HSE06 ΔSCF on r2SCAN+rVV10 geometries run on bare AlN(10-10) surface, surface Al atom (bonded to 3 N, and to N of the adsorbate; level with the adsorbate-free surface's top heavy atom; one of 2 alike) beside reacted HfCp(NMe2)3 (split into C9H17HfN2 (on Al and N) and C2H6N (on Al)), adsorbed at an areal density of 0.59/nm² (remark: its lab check passed, but had no case like this; its calibration, in a metal, may not carry over; other products may be lower) finished: binding energy Eb of the aluminum 2p3/2 level with respect to the vacuum level of the surface without adsorbates (calibrated to one measured line) = 78.04 eV